Al(CH3)F2_ads → Al(CH3)F_ads + F_ads on aluminum-terminated Ni2Al3(10-11) | rev-vdW-DF2 | TS Al···F distance (bond cleavage) 3.39 Å | magnitude of the TS imaginary frequency with the slab atoms held fixed 45 cm^-1 | q_Bader(ads) at the TS -1.56 e | zero-point energy contribution to the forward activation barrier -0.02 eV